{"formula": "polar orthorhombic (Pca21) ZrO2 with Ce on 6.25% of the cation sites", "case": "one Zr30Ce2O64 quasi-random supercell as a single-domain (111) film, equibiaxial strain of +2%, Voigt axes set with 1 on the long axis and 3 on the polarization vector counted from the fluorite structure", "xc": "LDA", "remark": "not checked against measurements", "stiffness tensor element c11 [GPa]": 333, "stiffness tensor element c22 [GPa]": 375, "stiffness tensor element c33 [GPa]": 365, "stiffness tensor element c23 [GPa]": 125, "stiffness tensor element c13 [GPa]": 105, "stiffness tensor element c12 [GPa]": 131}